{"compound": "rock-salt-structured MgO with Mg-site Be substitution (6 in 16 f.u.)", "system": "relaxed to zero stress, lowest-energy configuration sampled", "method": "GGA-PBEsol", "remark": "not checked against measurements; the rock-salt cell is probably only metastable; the rock-salt cell is far from its ideal form", "energy with respect to 0.625 rock-salt MgO + 0.375 wurtzite BeO [meV per formula unit]": 311.3}